First-principles data

According to HSE, BaCaSr4In2O2 (I4/mmm) (+3.38% shear strain between [001] and [100]) (remark: without LO-TO splitting) has a highest Γ-point phonon frequency of 303 cm-1.
At the r2SCAN+D3(BJ) level, mercury(I) fluoride (I4/mmm) (pressure: 2 GPa) (remark: without LO-TO splitting) shows a highest Γ-point phonon frequency of 338 cm-1.
According to GGA-PBEsol, Ag$_2$Tl (Cm) (remark: without LO-TO splitting) has a highest Γ-point phonon frequency of 160 cm-1.
At the r²SCAN level, TlTeS (P1) ((001)-plane biaxial strain: +2.25%, cell clamped out of plane) (remark: without LO-TO splitting) shows a highest Γ-point phonon frequency of 333 cm-1.